| formula | system | method | remark | QCC C_Q for In-115 [MHz] | asymmetry parameter η of the electric field gradient tensor |
|---|---|---|---|---|---|
| amorphous InGaZnO4 of low density (5.24 g/cm³) | In atom (bonded to 5 O; 3.97 Å from the defect) at interstitial H (charge -1; as a hydroxyl; nearest metals Ga at 2.5 Å, In at 2.6 Å, In at 2.9 Å, Ga at 2.9 Å and In at 3.0 Å) | r2SCAN | such values missed their lab check, which had only other elements; a learned potential made the glass; metals trap two of the electrons, and in HSE06 such forms are almost never as stable as charge +1; includes a lasting rearrangement of the glass | 159 | 0.33 |